DFT results

DFT-r2SCAN gives Cr2RuIr9 in P4/mmm a maximum sphere-projected spin moment of 2.50 μ_B. DFT-r2SCAN predicts that HfAgIn in Cmcm has a CIELAB lightness of 79, a color coordinate a* of 0.00, a color parameter b* of -1 and a CIELAB chroma C* of 1. DFT-r2SCAN predicts that Sr2Pt4Zn3Sn in P-4m2 has a N_4d(EF) of Sr in states/(eV·Sr atom) of 0.31, a N_5d(EF) of Pt in states/(eV·Pt atom) of 0.19, a N_3d(EF) of Zn in states/(eV·Zn atom) of 0.008, a N_5s(EF) of Sn in states/(eV·Sn atom) of 0.058 and a N_5p(EF) of Sn in states/(eV·Sn atom) of 0.63. DFT-r2SCAN gives Ce2Ni2Sn in Immm, no. 71 a CIELAB lightness of 78, a color coordinate a* of 1, a color parameter b* of 1 and a CIELAB chroma C* of 1. r2SCAN + SOC predicts that SrO in Pm-3m has a valence-band spin-splitting energy of 0.00 meV, a valence-band spin-splitting strength αv of 0.00 eV Å, an energy separation of the spin-split conduction bands of 0.00 meV and a k-linear conduction-band spin-splitting coefficient of 0.00 eV Å. DFT-r2SCAN predicts that Sr2PtCu3Sn4 in P-4m2, no. 115 has an imaginary part of the interband dielectric function at 3 eV of 8.6 and an imaginary part of the interband dielectric function at 5 eV of 6.7. r2SCAN+U gives LiFePtO4 in Imma an average Bader volume of Li of 3.4 Å3, an average Bader volume of Fe of 7.6 Å3, an average Bader volume of Pt of 12.7 Å3 and an average Bader volume of O of 13.4 Å3. r2SCAN+U shifted to the HSE06 gap predicts that MgNiF4 in Cmmm, no. 65 has a refractive index in the long-wavelength limit of 1.46, an electronic contribution to the dielectric constant of 2.14, a refractive index at 589 nm of 1.47, an optical anisotropy Δn in the long-wavelength limit of 0.026, a Δn at 589 nm of 0.028 and an Abbe number (νd) of 89.